Calculated properties

1. perovskite SrZrO3 with 1 Ga for Zr and 1 F for O in 8 formula units, lowest arrangement found, stress-free, space group P1: r2SCAN+rVV10 (remark: not checked against measurements) O contribution to the valence band maximum 0.95, normalised weight w_Zr at the conduction band edge 0.86, normalised weight w_O at the conduction band edge 0.07, normalised weight w_Sr at the conduction band edge 0.07
2. rock-salt MgO with 1 Ga for Mg and 1 Li for Mg in 16 formula units, lowest arrangement found, stress-free, space group I4/mmm: r2SCAN+rVV10 (remark: not checked against measurements) O contribution to the valence band maximum 0.98
3. rock-salt (B1) MgO in which 4 Mg are replaced by Y and 2 Mg are removed, per 16 formula units, lowest arrangement found, stress-free, space group C2: r2SCAN+rVV10 (remark: not checked against measurements) O contribution to the valence band maximum 0.96, normalised weight w_Y at the conduction band edge 0.88, normalised weight w_O at the conduction band edge 0.10